1. amorphous InGaZnO4 of low density (5.24 g/cm³), In atom (with a share of the trapped electrons; neighbours O at 2.08, 2.16 and 2.22 Å; nearest metal In at 2.86 Å; 2.65 Å from the defect) at interstitial H (charge -1; as a hydroxyl; nearest metals Zn at 2.4 Å, In at 2.6 Å, In at 3.0 Å, Ga at 3.2 Å and Ga at 3.2 Å): HSE06 ΔSCF on r2SCAN geometries (remark: not checked against measurements; a learned potential made the glass; metals trap two of the electrons, and in HSE06 such forms are almost never as stable as charge +1; includes a lasting rearrangement of the glass; without the cell's charged background, about 0.2 eV higher per unit of positive charge) core-level In 3d binding-energy shift (relative to its element's mean in the defect-free film) 0.22 eV